[r²SCAN+rVV10] Zr3ON (R-3, no. 148): total magnetic moment per atom = 0.00 μB/atom
[r²SCANh] lithium zinc germanate (Pmn2_1, no. 31): total magnetic moment per atom = 0.00 μB/atom
[r2SCAN meta-GGA] Cs2SiAs2 (Ibam, no. 72): total magnetic moment per atom = 0.00 μB/atom
[r²SCAN+rVV10] ZnCd2Te3 (Cc, no. 9): total magnetic moment per atom = 0.00 μB/atom
[r2SCAN meta-GGA] HfCu2Sr2Se5 (C2/m, no. 12): total magnetic moment per atom = 0.00 μB/atom
[r2SCAN meta-GGA] GaLiK2F6 (Fm-3m, no. 225): total magnetic moment per atom = 0.00 μB/atom
[r²SCAN+U] CuLu2O4 (I4/mmm, no. 139): total magnetic moment per atom = 0.00 μB/atom
[r²SCAN+rVV10] GaCdSbTe (Pca2_1, no. 29): total magnetic moment per atom = 0.00 μB/atom
[r²SCAN+U] MnCeK2O4 (P2/m, no. 10): total magnetic moment per atom = 0.00 μB/atom
[r2SCAN meta-GGA] NdZrH4 (P4/mmm) (remark: 4f moments left out): total magnetic moment per atom = 0.00 μB/atom
[r2SCAN meta-GGA] La4BiSe3 (Pmmm): total magnetic moment per atom = 0.00 μB/atom
[r²SCAN+rVV10] CaCe(AsO4)2 (I-4m2): total magnetic moment per atom = 0.00 μB/atom
[r2SCAN meta-GGA] Ir2Ru3La8 (C2/m, no. 12): total magnetic moment per atom = 0.00 μB/atom
[r²SCAN+U] natisite-type lithium titanium silicate: total magnetic moment per atom = 0.00 μB/atom
[r²SCAN+D4] ordered Hf0.2Ti0.8Se2 (C2/m, no. 12): total magnetic moment per atom = 0.00 μB/atom
[r2SCAN meta-GGA] barium orthoarsenate (R-3m, no. 166): total magnetic moment per atom = 0.00 μB/atom
[r2SCAN meta-GGA] NbSnO4 (Cm, no. 8): total magnetic moment per atom = 0.00 μB/atom
[r2SCAN meta-GGA] ReNb4Ta4 (C2/m, no. 12): total magnetic moment per atom = 0.00 μB/atom
[r²SCAN+U] ilmenite-type VCuO3 (R-3, no. 148): total magnetic moment per atom = 0.00 μB/atom
[HSE06 hybrid DFT] magnesium chromate (Cmcm, no. 63): total magnetic moment per atom = 0.00 μB/atom
[r2SCAN meta-GGA] Fe4Zr3Si4 (Immm, no. 71): total magnetic moment per atom = 0.00 μB/atom
[HSEsol] CaTiB2O6 (R-3, no. 148): total magnetic moment per atom = 0.00 μB/atom
[r²SCAN+U] RhInF6 (R-3, no. 148): total magnetic moment per atom = 0.00 μB/atom
[r²SCAN+U] Cr4Mn5O12 (P-1, no. 2) (remark: the magnetic order is undecided): total magnetic moment per atom = 0.19 μB/atom